Calculated properties

Ru [P63/mmc], Ti-P pair (Ti on Ru's site and P on Ru's site), 96-site supercell / r2SCAN (remark: this method missed its lab check on indium's pairs in Cu and Ag; the interaction reaches far, so further shells and periodic images may matter) / binding energy of the lowest-energy configuration found (positive = attractive) 0.224 eV